α-quartz germanium dioxide, hafnium-on-germanium substitution (Hf_Ge), spin state with total moment 1 μB for defect charge +1 and 0 μB for defect charge 0 | DD-r2SCAN | generalized coordinate change ΔQ, charge states +1/0: 3.35 amu^½ Å | largest shift in atomic position between the relaxed +1 and 0 charge states: 0.20 angstrom
amorphous InGaZnO4 with 6.9 OH per nm², band of the bend of OH bonded to Ga and In (mixed with the bend of OH bonded to Ga; the lower in wavenumber of 2 such; one mode per cell) at the reacting site after the step O-AlCl2* + H2O → O-AlCl(OH)* + HCl (earlier: AlCl3 monomer binds at O-H and loses Cl as HCl), 1.2 nm² cell | DFT (PBEsol) (remark: such values missed their lab check in r2SCAN+rVV10; one small patch, and a learned potential made the glass; the product may have lower forms) | ω_harm: 893 1/cm
reaction of the HF2⁻ ion with Si(SiH3)(SnH3)(OH)-H (a cluster model of SiGeSn) in water that breaks the Si-H bond, 3 additional explicit H₂O, etchant at 1 mol L⁻¹, associative reaction path | ωB97M-V/C-PCM//B3LYP-D4 (remark: this method missed its lab check; the change with temperature is unreliable) | decadic logarithm of the Eyring–Polanyi rate per bond in s⁻¹ at 80 °C with etchant at 1 mol dm⁻³: 2.6
the fourth transition state in the aqueous cleavage of the Si-O bond of Si(C6H5)(OH)2-OSiH3 (a cluster model of a low-k film or a silane's monolayer) by HF with H3O⁺, 3 further explicit waters, etchant at 1 mol/L, its parts already together, associative path; at this point: Si-O breaks | ωB97M-V/SMD//B3LYP-D4 | Wiberg bond index of the Si–O bond to the leaving group: 0.18 | IAO partial charge of the central Si: 1.86 e | IAO-derived partial atomic charge on the O being displaced: -0.87 e
amorphous SiO2 with 4.1 OH/nm², band of the O-H stretch of hydrogen-bonded OH bonded to Si (the higher in wavenumber of 2 such; one mode per cell) at the reacting site before the step O-H* + SiMe3(OMe) → O-SiMe2(OMe)* + CH4, simulation cell of 1.5 nm² | DFT (PBEsol) (remark: not checked against measurements; one small patch, and a learned potential made the glass; rough, from few k-points) | per-cell infrared absorption intensity summed over x and y in the surface plane: 420 km/mol
a shorted capacitor of wurtzite Al0.67Sc0.33N (0001) between Ti-ended TiN(111) electrodes, 8 cation planes thick, ordered alloy with zigzag chains of the rarer cation, rock-salt TiN strained to fit the film, single domain, with 1/3 F added for each outermost cation at its top interface, at the bottom electrode | r2SCAN+rVV10 (remark: this method missed its lab check; the electrode is strained by up to 5.6%; an interface reacted; a band edge is near the Fermi level in r2SCAN+rVV10, so carriers may spill into the film; includes any change in the interface's bonding) | electron barrier with polarization pointing away from the electrode minus that with it pointing toward the electrode: -1.21 eV | effective screening length of the electrodes: -0.047 angstrom
the aqueous oxidation of the Ge-Sn bond of GeF3-SnH3 (a cluster model of GeSn) by H2O2, 3 further explicit waters, etchant at 1 mol/L, multistep oxidation | r2SCAN-D4/SMD//B3LYP-D4 (remark: this method missed its lab check) | ΔG(INT1, adduct) at 25 °C relative to separated reactants: 22.5 kJ/mol | Gibbs energy of the second transition state relative to the separated reactants (Sn-O forms, Ge-Sn breaks and Ge-O breaks, 25 °C): 71.0 kJ/mol | free-energy change at 25 °C from the separated reactants to the second intermediate (in which the bond is broken and the site left vacant): 24.8 kJ/mol | Gibbs energy of the third transition state relative to the separated reactants (Sn-O forms and Sn-O breaks, 25 °C): 57.5 kJ/mol | Gibbs energy of the third intermediate relative to the separated reactants, with the bond broken and nothing in its place, 25 °C: 35.2 kJ/mol
hexagonal lanthanum oxide, nitrogen-on-oxygen substitution (N_O), spin state with total moment 1 μB for defect charge 0 and 0 μB for defect charge -1 | r2SCAN + one-dimensional multiphonon theory with HSE06 coupling (remark: the host also self-traps holes; other routes probably dominate; such values missed their lab check badly, and real capture can be far faster) | hole capture cross section by direct multiphonon emission at 300 K for the defect in charge state -1: 6.5e-18 cm²
tetragonal strontium titanate, copper-on-titanium substitution (Cu_Ti), spin state with total moment 1 μB for defect charge +2 and 0 μB for defect charge +1 | HSE06 hybrid DFT (remark: depends on the cell's size; may include a distortion of the host itself) | generalized coordinate change ΔQ, charge states +2/+1: 3.04 amu^½ Å | largest shift in atomic position between the relaxed +2 and +1 charge states: 0.27 angstrom
AlH3(N(CH3)3) adsorbed on Al-terminated Al3Ta(110) precovered with 8.6 CH3O per nm², A = 1.4 nm² | rev-vdW-DF2 (remark: this method missed its lab check on clean surfaces; an adsorbed state may be short-lived; it may split as it lands; the layer has a lower arrangement that the search missed; it binds differently on the clean surface) | change in adsorption energy relative to the clean surface (positive = weaker binding): 1.26 eV
initially bare Al(100), after adsorbing 3.1 N per nm², 1.27 nm² cell | r2SCAN+rVV10 (remark: a rebuilt layer, which a real surface needn't reach; from a provisional projection) | mean ICOHP per N–Al bond for added N coordinated to 4 Al and lying more than 0.6 Å below at least one of them: -5.12 eV | bond order (ICOBI) averaged over the bonds from added N to its Al neighbours (4 bonded, one or more over 0.6 Å higher than the N): 0.59
amorphous GaZnO_x (Ga/Zn = 1/1), O atom (bonded to 3 Ga; 2.90 Å from the defect) at an O vacancy (charge +2; the missing O was bonded to 2 Ga and 1 Zn; nearest metals Zn at 2.0 Å, Ga at 2.2 Å, Ga at 2.9 Å, Zn at 3.3 Å and Ga at 3.5 Å) | LAK on r2SCAN geometries (remark: such values missed their lab check; a learned potential made the glass) | C_Q(¹⁷O): 5.80 MHz
boron arsenide (BAs) (F-43m, no. 216), [211] tensile deformation with full transverse and shear relaxation | DFT (PBEsol) | true tensile stress at 1% strain: 3.02 GPa | true tensile stress at 2.5% strain: 7.32 GPa | true tensile stress at 5% strain: 13.8 GPa | true tensile stress at 7.5% strain: 19.5 GPa | true tensile stress at 10% strain: 24.2 GPa | true tensile stress at 12.5% strain: 27.8 GPa
amorphous InGaO_x (In/Ga = 1/5), Ga atom (bonded to 5 O at 1.86 to 2.02 Å) (the 2nd highest in coupling of 3 such), pristine, quenched model 7 | r2SCAN meta-GGA (remark: such values missed their lab check; a learned potential made the glass) | ⁷¹Ga NMR quadrupolar coupling parameter C_Q: 10.8 MHz | quadrupolar asymmetry parameter η_Q: 0.73
the reactant complex of the gas-phase abstraction V(N(CH3)2)4 + CH3 → V(CH3NCH2)(N(CH3)2)3 + CH4, triplet | PBE0-D3(BJ)//ωB97X-D3(BJ) (remark: not checked against measurements) | enthalpy relative to the separated reactants at 298 K: -6.2 kJ/mol
amorphous In-Zn oxide (In:Zn = 1:1), O atom (bonded to 2 In and 2 Zn; 2.84 Å from the defect) at an O vacancy holding one H (charge -1; as H on metal; the missing O was bonded to 1 In and 2 Zn; nearest metals Zn at 1.7 Å, Zn at 1.9 Å, In at 2.1 Å, Zn at 3.3 Å and Zn at 3.5 Å) | HSE06 on r2SCAN geometries (remark: such values missed their lab check; a learned potential made the glass; it may ionize in a larger cell; metals trap two of the electrons, and in HSE06 such forms are almost never as stable as charge +1) | C_Q(¹⁷O): -1.29 MHz
gallium phosphide (GaP), magnesium–vacancy defect pair (Mg_Ga–V_P), spin-1/2 center with charge -3, near-Cs symmetry | HSE06 hybrid DFT | integrated spin density summed over all Ga sites: 0.56 electrons | integrated spin density summed over all Mg sites: 0.07 electrons | integrated spin density summed over all P sites: 0.38 electrons
layered hexagonal phase of AlN containing beryllium at 25% and hafnium at 25% of the cation sites, constrained to stay flat, fully relaxed Al24Be12Hf12N48 supercell, one special quasi-random structure | DFT-LDA (remark: the same calculation in HSE06 missed its lab check) | computed bandgap (counting any defect levels): 0.54 eV
the aqueous cleavage of the Si-Si bond of SiH(OSiH3)2-SiH3 (a cluster model of silicon's native oxide) by NH2O⁻, 3 further explicit waters, etchant at 1 mol/L, associative path | LC-ωPBE-D3(BJ)/SMD//B3LYP-D4 (remark: this method missed its lab check) | ΔG_RC relative to isolated reactants (T = 25 °C): 30.2 kJ/mol | ΔG(INT1, adduct) at 25 °C relative to separated reactants: -13.2 kJ/mol | ΔG_TS2 (Si-Si breaking, T = 25 °C, relative to the free reactants): 20.9 kJ/mol | Gibbs free energy of the second intermediate (bond cleaved, new group on the central atom) relative to the separated reactants at 25 °C: 13.0 kJ/mol | G_rel of the 3rd TS (H transfer, T = 25 °C, zero at separated reactants): 30.2 kJ/mol | product-complex free energy at 25 °C, referenced to the free reactants: -107.2 kJ/mol
polar orthorhombic (Pca21) Hf0.5Zr0.5O2 with Ca on 3.12% of the cation sites, compensating vacancies on 1.56% of the O sites and uncompensated vacancies on 1.56% of the O sites, stress-free, one quasi-random Zr16Hf15CaO62 cell, single domain, axis 1 the long one and 3 along the polarization as counted from fluorite | HSE06 hybrid DFT (remark: not checked against measurements) | d33: -1.0 pm/V | d31: -2.5 pm/V | d32: -1.7 pm/V | d15: -0.3 pm/V | d24: 8.9 pm/V | d33,f of a substrate-clamped film along the c axis: -2.21 pm/V
Br adsorbed on clean InP(110), coverage 4.1 nm⁻², removal of one surface atom as InBr3(g), cell area 1.47 nm² | RPBE//r2SCAN+rVV10 (remark: not checked against measurements; a rebuilt layer, which a real surface needn't reach; an upper bound) | E_rem, lowest value among the sites found, any ligands sourced from the surface: 2.13 eV
polar orthorhombic (Pca21) ZrO2 with Al on 12.5% of the cation sites and compensating vacancies on 3.12% of the O sites, with the dopants filling adjacent cation planes in turn, normal to the polar phase's a axis, stress-free, Zr28Al4O62 cell, lowest unconstrained path found for polarization reversal in 32 formula units | HSE06 on r2SCAN+rVV10 geometries (remark: the polar phase is strongly distorted) | computed bandgap (at the transition state): 4.95 eV
orthorhombic Sb2Se3 (Pnma), Bi on Se's site, on the 4c site with 3 Sb neighbours at a mean 2.87 Å | r2SCAN+rVV10 with HSE06 band edges (remark: a lower state may be missing; this method missed its lab check on levels) | ZPL energy for hole capture by the -1 charge state: 0.74 eV | lattice reorganization energy λ (h⁺ capture, initial q = -1): 0.28 eV | classical barrier for nonradiative hole capture in charge state -1: 0.18 eV
Re (P63/mmc), free-standing 0.45 nm thick (0001) film, 2 atomic layers, 300 K, current along [11-20] | PBEsol on rescaled r2SCAN geometries (remark: not checked against measurements) | width-normalized ballistic conductance at ΔE_F = -0.2 eV: 7.44 G₀/nm | width-normalized ballistic conductance at ΔE_F = -0.1 eV: 7.69 G₀/nm | width-normalized ballistic conductance at ΔE_F = +0.1 eV: 9.09 G₀/nm | width-normalized ballistic conductance at ΔE_F = +0.2 eV: 8.45 G₀/nm